Calculated properties

[transition-state theory on optB88-vdW//r²SCAN+rVV10] amorphous HfO₂ surface bearing 6.7 OH groups per nm², reaction [C8H17O3P]* + HfCl4 → Cl* + [C8H17O3P]HfCl3* at a full inhibitor layer of octylphosphonic acid (bound by OctPO3H2 + OH* → PC8H17O3* + H* + H2O; 5.0 per nm²), 1.19 nm² surface unit cell, gas-phase pressure of 10 Pa (remark: not checked against measurements; one patch of a glass that a learned potential made; the reference layer relaxed to a lower form; the top may be a constrained point on the way into the layer; with estimated vibrations): Arrhenius activation energy of the reaction from the adsorbed state (250 °C) = 1.89 eV, log10 of the rate constant of the reaction from the adsorbed state in s⁻¹ (250 °C) = -6.8, log10 of the reverse rate constant in s⁻¹ (250 °C) = 5.5, log10 of the forward rate per site in s⁻¹, ignoring the reverse reaction (250 °C) = -15.5
[transition-state theory on rev-vdW-DF2//r²SCAN+rVV10] clean TiN(100), reaction Co(CO)3(NO) → O* + C3CoNO3* at a full inhibitor layer of aniline (bound by aniline → C6H6N* + ½ H2; 4.5 per nm²), less one molecule per cell,, 1.78 nm² surface unit cell, gas-phase pressure of 10 Pa (remark: not checked against measurements; from a constrained structure, not a true saddle; the top may be a constrained point on the way into the layer; with estimated vibrations): Arrhenius activation energy of the reaction from the adsorbed state (250 °C) = 0.15 eV, log10 of the rate constant of the reaction from the adsorbed state in s⁻¹ (250 °C) = 9.6, log10 of the reverse rate constant in s⁻¹ (250 °C) = 2.9, log10 of the reaction probability per collision (250 °C) = -7.7
[transition-state theory on rev-vdW-DF2//r²SCAN+rVV10] amorphous SiO₂ surface bearing 4.1 OH groups per nm², reaction O-H* + Co(iPr-amd)2 → O-Co(iPr-amd)* + HiPr-amd (Co(iPr-amd)2 = bis(N,N'-diisopropylacetamidinato)cobalt) at a full inhibitor layer of (dimethylamino)trimethylsilane (bound by SiMe3(NMe2) + H* → SiC3H9* + C2H7N; 2.8 per nm²), 1.45 nm² surface unit cell, gas-phase pressure of 10 Pa (remark: not checked against measurements; a higher saddle may lie on the way; from a constrained structure, not a true saddle; one patch of a glass that a learned potential made; the slab has a lower form; the true top may be higher; with estimated vibrations): Arrhenius activation energy of the reaction from the adsorbed state (250 °C) = 2.86 eV, log10 of the rate constant of the reaction from the adsorbed state in s⁻¹ (250 °C) = -18.2, log10 of the reaction probability per collision (250 °C) = -32.3